| crystal | symmetry | system | functional | remark | result |
|---|---|---|---|---|---|
| Cd1 La2 O2 | Fmmm | - | DFT (LDA) | - | density of states N(E) averaged over approximately E_F ± 0.4 eV 0.579 states/eV per atom |
| Al2 Pt1 Sc6 | P6̄2m | - | DFT-PBEsol | - | bulk modulus 76 GPa |
| Al1 Nb1 O6 Sr2 | I4/m | +2.4% uniaxial strain parallel to [110] | DFT-PBEsol | - | lattice parameter c 7.722 Å; theoretical density 5.486 g cm⁻³; ⟨d_NN⟩ 2.075 Å; distance from aluminum to the closest atom in its first coordination shell 1.891 Å; maximum distance from Al to its first-shell neighbors 1.972 Å; mean ε_trans -0.590 % |
| O8 Sc4 Ti1 | C2/m | - | DFT-HSE06 | - | theoretical E_g 4.50 eV |
| Al2 C1 Te1 | I4̄2d | - | DFT-r2SCAN | without LO-TO splitting | highest optical phonon frequency at Γ 713 1/cm |
| As1 Ga3 P1 Sb1 | Imm2 | - | PET-OMAD-S (machine-learned potential) | - | formation enthalpy -0.24 eV/atom |
| Ge1 Mn1 Rh1 Ti1 | F4̄3m | under biaxial strain of -1.6% in the (001) plane | DFT-HSE06 | - | theoretical E_g 0.96 eV |
| B2 Co1 La1 Ni1 | I4̄m2 | - | DFT-HSE06 | - | bulk modulus 144 GPa |